First-principles data

compound	symmetry	functional	remark	total magnetic moment per atom [Bohr magnetons per atom]
CoNdSi	P4/nmm, no. 129	r2SCAN meta-GGA	4f moments left out	0.00
MgTiN2	Fdd2	r2SCAN meta-GGA	-	0.00
N8Re2Zn5	I-4m2, no. 119	HSE06 hybrid DFT	-	0.00
Cd14Te16Ti	P-42m, no. 111	r2SCAN meta-GGA	-	0.00